MgNi₃(101̄0) surface [P6₃/mmc] (8.9 Å film) was studied in r2SCAN meta-GGA, where its γ_surf equals 1.56 J/m².
A neutral Zn vacancy (site 4 of 4) in CdZn4Te5 [Cm] (30-atom cell) was studied in DFT-LDA (remark: doubtful), where its net magnetic moment of the simulation cell (spin only) equals 0.000 Bohr magnetons.
Within MACE-MPA-0 (machine-learned potential), a neutral Au-on-S antisite in CsAu3S2 [P-3m1] (36-atom cell, from the pure elements) is found to have an E_f of 1.68 eV.
InGa₂Al₂P₃Sb₂ [C2] was studied in HSE06 hybrid DFT, where its mass density equals 4.346 g/cc, its average nearest-neighbor distance ⟨d_NN⟩ equals 2.486 Å, its length of lattice vector a equals 5.820 Å, its unit-cell edge length b equals 29.03 Å, its c-axis length equals 5.831 Å and its conventional unit cell angle β equals 90.12 degrees.
The point defect Sb_Te (site 2 of 3) in a sheet of Hf₂TaS₃Te₃ (1 in 9) was studied in r2SCAN meta-GGA, where its E_vac − E_F equals 4.75 eV.
Within DFT (PBEsol), the point defect Sn_Ge (site 2 of 3) in IrGe₄ [P3₁21] (1 in 24) is found to have an electronic density of states near the Fermi level (within about 0.4 eV) of 0.247 states/eV per atom.
The neutral point defect V_Ti (site 1 of 2) in Ti₃NbRu₃Co [Amm2] (32-atom cell, from the pure elements) was studied in PET-OMat-S (machine-learned potential), where its E_f equals 2.77 eV.
Within TM, Y₅HfP₆ [C2/m] is found to have an electronic density of states near the Fermi level (within about 0.4 eV) of 0.170 states/eV per atom.
A sheet of In3Ga3Se4Te2 [Cm] (2 layers) was studied in r2SCAN+D4 (remark: doubtful), where its electron affinity χ equals 4.06 eV.
Within BEEF-vdW, the neutral point defect Vac_V in Ta₂VRu₅ [Pbam] (32-atom cell) is found to have an electronic density of states near the Fermi level (within about 0.4 eV) of 0.693 states/eV per atom.
TiTaNb₂C₃ [R3m] was studied in PET-OMat-S (machine-learned potential), where its bulk elastic modulus equals 233 GPa.
Within r2SCAN+rVV10, Se substituting for O (site 1 of 3) in CaV2O6 [C2/m] (1 in 36) is found to have a substitution energy of 3.40 eV.
Within HSE06 hybrid DFT, the neutral point defect Al_Ta in TaAl₇ [Fm3̄m] (64-atom cell, Al-rich) (remark: doubtful: it includes the strain energy of another functional's geometry) is found to have an E_f of -0.55 eV.
Within EV93, Cs₂RbFeF₆(1 1 0) surface [Fm3̄m] (13.0 Å film) is found to have a theoretical bandgap of 1.63 eV.
Within MS1, V substituting for Si (site 5 of 5) in CaSi2O5 [P-1] (1 in 8) is found to have a net magnetic moment of the simulation cell (spin only) of 1 Bohr magnetons and a max. atomic spin moment m_s of 0.951 Bohr magnetons.
Within DFT (PBEsol), YSc₂GaC [P4/mmm] is found to have an electronic density of states near the Fermi level (within about 0.4 eV) of 0.417 states/eV per atom, a modulus of rigidity (Hill average) of 79.67 GPa, a VRH Young's modulus of 188.3 GPa, an elastic constant C11 of 218.8 GPa, an elastic constant C12 of 51.41 GPa and an elastic constant C13 of 30.43 GPa.